Calculated properties

Within DFT-HSE06, the SrYSe$_2$F (100) surface (space group No. 129) (6.1 Å film) is found to have an electron affinity χ of 4.84 eV.
The (001) surface of CaBi2O4 (space group C2/m) (18.3 Å film) was studied in vdW-DF3-opt2, where its electron affinity χ equals 3.93 eV.
Within SCAN, a sheet of InSe2 (space group C2/m) (2 layers) is found to have an electron affinity χ of 5.11 eV.
the InGa$_2$P$_3$ (100) surface (space group No. 12) (6.0 Å film) was studied in DFT-PBEsol, where its electron affinity χ equals 3.95 eV.
the CuHgInTe$_3$ (010) surface (space group No. 8) (11.1 Å film) was studied in MGGAC, where its electron affinity χ equals 3.85 eV.
the NaIBr$_2$ (11$\bar{2}$0) surface (space group No. 194) (9.2 Å film) was studied in DFT-HSE06, where its electron affinity χ equals 4.20 eV.
The (001) surface of K2Pd3Te4 (space group Fmmm) (13.5 Å film) was studied in HISS, where its electron affinity χ equals 2.97 eV.
the In$_2$AlN$_2$As (100) surface (space group No. 44) (9.2 Å film) was studied in DFT (LDA), where its electron affinity χ equals 4.92 eV.